First-principles data

[r²SCAN] Mg₂PtGa₆ in C2/m: nearest neighbours (Pt–Ga) = 2.60 Å, nearest neighbours (Mg–Ga) = 3.00 Å
[r2SCAN+rVV10] AgTeCl in C2/m: field gradient Vzz (Ag) = 11.5 ×10²¹ V/m², field gradient's asymmetry (Ag) = 0.24, field gradient Vzz (Te) = 39.0 ×10²¹ V/m², field gradient's asymmetry (Te) = 0.59, field gradient Vzz (Cl) = -7.53 ×10²¹ V/m², field gradient's asymmetry (Cl) = 0.39
[r2SCAN+rVV10] C₁₂H₁₁Br₂CuN₃ in P2₁: volume = 11 Å³/atom
[r²SCAN] Cu₃TaSe₂S₂ in Cmm2: gap slope with pressure = -15.7 meV/GPa, computed gap slope with log volume = 0.64 eV, computed least direct gap slope with log volume = 0.96 eV, hydrostatic bulk modulus = 40.4 GPa